First-principles data

[transition-state theory on r2SCAN+rVV10] methylated amorphous SiO2 (a model of SiOCH), with 2.8 Si-CH3 and 1.4 OH per nm², reaction OH* + HCOOH → O2CH* + H2O, 1.45 nm² cell, gas at 10 Pa (remark: this method missed its lab check on sticking probabilities; one patch of a glass that a learned potential made; the saddle covers only part of the step; the slab may have a lower form): Arrhenius activation energy referenced to the adsorbed state at 250 °C = 0.85 eV, log10 A (s⁻¹), reaction from the adsorbed state, 250 °C = 11.4, log10(k/s⁻¹) from the adsorbed state at 250 °C = 3.2, log10 of the back-reaction rate constant in s⁻¹ at 250 °C = 6.7, log10 of the reaction probability per surface collision at 250 °C = -6.9
[HISS] O vacancy near the monoclinic-HfO2(001)/amorphous-SiO2 interface, 6.0 Å into the amorphous SiO2 from interface 1, total charge 0, reaction: Si-Si + H2 → Si-H + H-Si (remark: one path at one site in one model; an end point may not be fully relaxed; not checked against measurements): E_TS relative to neutral site + H2(g) = 2.76 eV, FS energy referenced to the separated reactants, neutral site and gas-phase H2 = 0.03 eV
[r2SCAN+rVV10] silicon (100)-(2×1) surface, dimer dangling bonds each saturated by one H, reaction Si-H* + HfI4 → Si-HfI3* + HI (ligand exchange on a hydrogen-ended surface), in-plane supercell area 1.18 nm²: zero-point vibrational contribution to the activation energy out of the adsorbed precursor state = -0.08 eV, ZPE correction to the transition state energy, referenced to the separated reactants = -0.08 eV, zero-point vibrational contribution to ΔE_ads in the pre-reaction state = 0.00 eV, ZPE contribution to the overall reaction energy, with reactants and products both at infinite separation = -0.07 eV
[LAK on r2SCAN geometries] amorphous Ga-Zn oxide (Ga:Zn = 5:1), O atom (bonded to 3 Ga; 3.77 Å from the defect) at an O vacancy holding two H (charge 0; as two H on metals; the missing O was bonded to 2 Ga and 2 Zn; nearest metals Zn at 1.8 Å, Ga at 2.0 Å, Ga at 2.1 Å, Zn at 2.3 Å and Ga at 3.3 Å) (remark: such values missed their lab check; a learned potential made the glass): ¹⁷O quadrupole coupling constant (C_Q) = 4.45 MHz
[PBE0-D3(BJ)//ωB97X-D3(BJ)] gas-phase ion-pair formation e⁻ + BCl(NEt2) → B(NEt2)⁺ + Cl⁻ + e⁻ (remark: not checked against measurements): thermochemical threshold E_th(0 K) = 8.14 eV
[CCSD(T)//ωB97X-D3(BJ)] gas-phase electron-impact dissociative ionization VOBr3 + e⁻ → O⁺ + VBr3 + 2e⁻ (remark: not checked against measurements; some of this molecule's thresholds have a large triples correction): thermochemical threshold E_th(0 K) = 19.61 eV
[HISS] an S vacancy near the interface of amorphous SiO2 on monolayer MoS2, 1.5 Å into the monolayer MoS2 from interface 1, total charge 0, reaction: the S vacancy + H2 → 2 H on its cations (remark: one path at one site in one model; not checked against measurements): reaction energy, ΔE = -0.30 eV
[ωB97X-D3(BJ)] reactant complex of the gas-phase reaction Hf(CH3O)(MeCp)2(CH3) + B(OH)(OSiH3)2 → Hf(OB(OSiH3)2)(CH3O)(MeCp)(CH3) + MeCpH, singlet; second reactant: a molecular model of boron's hydroxyl; surface modeled: silica; MeCpH: 1-methylcyclopentadiene: ΔS(298 K, 1 bar) relative to separated reactants = -242.2 J/(mol K), length of the extra oxygen-boron bond connecting the two reaction partners = 1.50 Å, MBO(O–B) for the additional bond between reactants 1 and 2 = 0.79, sum of Hirshfeld charges on the atoms of the first reactant = 0.25 e
[r²SCAN] O vacancy decorated with NH near the interface of amorphous SiO2 on amorphous InGaZnO4, within non-crystalline InGaZnO4, 0.8 Å from interface no. 1 (remark: one site in one model; a metastable level in HSE06; includes a wider rearrangement of the stack; the same calculation in HSE06 missed its lab check): +2/+1 trap level above the valence band edge of amorphous InGaZnO4 = 0.65 eV
[RPBE on r2SCAN geometries] fluorinated monoclinic HfO2(-111), with 18.3 F per nm², one impact of a neutral 25 eV Ar atom, incident along the normal, aimed at a point 0.1 Å from the highest atom, which is F, on a line that passes 0.08 Å from F 1.8 Å above the top and 0.69 Å from Hf at the top, slab at 0 K (remark: not checked against measurements; one trajectory, not a mean): net energy change of the relaxed slab plus any departed species at rest, relative to the pristine slab and the free projectile = -0.29 eV
[r2SCAN+rVV10//rev-vdW-DF2] *CHOH → *HCO + *H over Rh(211) (remark: the same calculation in rev-vdW-DF2 missed its lab check; the slab's lower magnetic state isn't used): energy barrier for the surface reaction from the adsorbed initial state = 0.68 eV
[B2GP-PLYP-D3(BJ)//ωB97X-D3(BJ)] gaseous Si(iBu)Cl3, name: trichloro(isobutyl)silane (remark: not checked against measurements): vertical IE = 10.76 eV, adiabatic ionization potential = 9.90 eV, vertical detachment energy of the anion = 2.47 eV
[r2SCAN+rVV10 on r2SCAN geometries] Cu in Fm-3m, cleavage fracture on a (111) plane decorated with Sc_Cu substitutional defects, Sc areal density 4.52 nm⁻², i.e. 1 per 4 in-plane primitive cells, uncharged cell, interlayer spacing 2.06 Å at the cut (remark: not checked against measurements): rigid ΔW_sep per Sc atom (doped minus pure crystal) = -0.40 eV, peak cohesive stress in unrelaxed cleavage, approximated by the stress at r2SCAN's peak-stress opening = 21.6 GPa, relative change in cohesive strength vs. the pure crystal (estimated at the r2SCAN peak-stress separation) = -10.1 %
[LAK on r2SCAN geometries] amorphous In-Ga-Zn oxide (In:Ga:Zn = 1:3:2), O atom (bonded to 2 In and 2 Ga; 2.39 Å from the defect) at an O vacancy (charge 0; the missing O was bonded to 1 In, 1 Ga and 2 Zn; nearest metals Ga at 1.5 Å, Zn at 1.5 Å, Zn at 2.3 Å, In at 2.7 Å and Ga at 3.4 Å) (remark: such values missed their lab check; a learned potential made the glass): ¹⁷O quadrupole coupling constant (C_Q) = 1.69 MHz
[r²SCAN] a-InGaZnO4 (low density, 4.75 g/cc), O atom (bonded to 2 In and 1 Ga; 3.77 Å from the defect) at interstitial H (charge -1; as H on metal; nearest metals Ga at 1.7 Å, In at 2.0 Å, In at 2.4 Å, In at 3.2 Å and Ga at 3.4 Å) (remark: such values missed their lab check; a learned potential made the glass; usually not the lowest form at this charge): ¹⁷O quadrupole coupling constant (C_Q) = 5.72 MHz, quadrupolar asymmetry parameter η_Q = 0.36
[optB88-vdW//rev-vdW-DF2] the reaction Ru(CH3CH(CH2)CH3)F4* + H* → RuF4* + CH3CH(CH3)CH3* on Al-terminated RuAl(100) (remark: the same calculation in rev-vdW-DF2 missed its lab check; the saddle is only one stage's, and another may be higher; a much lower path may exist; DFT didn't follow the whole path): activation energy relative to the separately adsorbed reactants = 1.31 eV